amorphous InGaZnO4 of low density (5.24 g/cm³), In atom (with a share of the trapped electrons; neighbours O at 2.12, 2.29 and 2.41 Å; nearest metal Ga at 3.07 Å; 4.04 Å from the defect) at interstitial H (charge -1; as a hydroxyl; nearest metals Ga at 2.4 Å, Zn at 2.5 Å, Ga at 3.1 Å, Ga at 3.6 Å and Zn at 3.6 Å) / DFT (r2SCAN) (remark: a learned potential made the glass; it may ionize in a larger cell; metals trap two of the electrons, and in HSE06 such forms are almost never as stable as charge +1; includes a lasting rearrangement of the glass) / n_s(defect) − n_s(no defect) within the same atom's sphere 0.27